TiHfGe₂O₈ [Cm] / DFT (r2SCAN) (remark: doubtful) / hole mass (harmonic mean over directions) 6.522 m_e
zincblende mercury selenide [F4̄3m], (111) in-plane biaxial strain of -2.4% / DFT-PBEsol / energy relative to the unstrained cell 9.100 meV/atom / mean in-plane stress, positive in tension -1.976 GPa
Ag2IBr [P4/mmm] / RPBE (remark: doubtful: it includes the strain energy of another functional's geometry) / energy of formation -0.03 eV per atom
Ta2O5 [Cmmm], -3.6% biaxial strain in the (001) plane, other dimensions held / PET-MAD-S 1.6 (machine-learned potential) / energy relative to the unstrained cell 70.08 meV/atom / mean in-plane stress, positive in tension -25.21 GPa
HgVLu [Fmm2], (010) in-plane biaxial strain of -2% / vdW-DF-cx / largest spin moment on one atom 2.661 μB
Pb3ZrHf2O9 [Pmm2] / SevenNet-l3i5 (machine-learned potential) / lowest optical phonon at the zone centre (negative if imaginary) -49.19 cm⁻¹
Sn₂SiGeO₈ [Immm] / DFT-PBEsol / volume 10.4 Å³ per atom
ReMo₂NbS₈ [P3m1] / hybrid DFT (HSE06) (remark: doubtful: the k-mesh, or the interpolation on it, may be too coarse) / largest spin moment on one atom 0.759 μB
titanium orthosilicate [P2], (010) in-plane biaxial strain of +3% / MACE-MPA-0 (machine-learned potential) / volume 17.0 Å³ per atom
Ta₂SrLi₂O₇ [I4/mmm] / DFT (r2SCAN) / energy of formation -3.05 eV per atom
W₂NbTaC₄ [P2/m], (100) in-plane biaxial strain of +0.5% / PET-OMat-S (machine-learned potential) / volume 11.0 Å³ per atom
arsenic trichloride [P2₁2₁2₁] / r2SCAN+D3(BJ) / longest distance from Cl to its first shell of neighbours 2.198 Å
PbK₂ClF₆ [Fm3̄m] / rev-vdW-DF2 / density of states within about 0.2 eV of the Fermi level 0.907 states/eV per atom
AlGa₂P₃ [Imm2] / DFT-PBEsol / lowest optical phonon at the zone centre (negative if imaginary) 99.89 cm⁻¹ / mean electronic relative permittivity 9.815 / long-wavelength refractive index (mean over directions) 3.133
CuSnO2 [P4mm] / DFT (LDA) / mean Fermi velocity 3.534 10⁵ m/s
InGa₂BAs₄ [Pm], (001) in-plane biaxial strain of +2.4% / DFT (r2SCAN) / lattice constant a 6.680 Å / lattice constant b 3.994 Å / lattice constant c 6.727 Å / density 5.226 g/cm³ / mean distance to the nearest neighbour 2.326 Å / shortest distance from B to its first shell of neighbours 2.119 Å